Computed values

monoclinic V6C5 in C2/m, #12 was studied in r²SCAN, where its imaginary part of the dielectric constant due to interband transitions at 3 eV equals 15 and its imaginary part of the dielectric constant due to interband transitions at 5 eV equals 12.

Within r²SCAN, Hf5Ti5Si6 in Amm2 is found to have an imaginary part of the dielectric constant due to interband transitions at 0.5 eV of 42, an imaginary part of the dielectric constant due to interband transitions at 0.75 eV of 35, an imaginary part of the dielectric constant due to interband transitions at 1 eV of 26, an imaginary part of the dielectric constant due to interband transitions at 1.25 eV of 24, an imaginary part of the dielectric constant due to interband transitions at 1.5 eV of 22 and an imaginary part of the dielectric constant due to interband transitions at 2 eV of 28.

tetragonal Nb-Co-Pt compound Nb2Co2Pt in P4/mbm, #127 was studied in r²SCAN, where its imaginary part of the dielectric constant due to interband transitions at 0.5 eV equals 53, its imaginary part of the dielectric constant due to interband transitions at 0.75 eV equals 50, its imaginary part of the dielectric constant due to interband transitions at 1 eV equals 40, its imaginary part of the dielectric constant due to interband transitions at 1.25 eV equals 35, its imaginary part of the dielectric constant due to interband transitions at 1.5 eV equals 28 and its imaginary part of the dielectric constant due to interband transitions at 2 eV equals 28.

monoclinic CuSbSe2 in Pm, #6 was studied in r2SCAN+rVV10, where its imaginary part of the dielectric constant due to interband transitions at 3 eV equals 12 and its imaginary part of the dielectric constant due to interband transitions at 5 eV equals 7.5.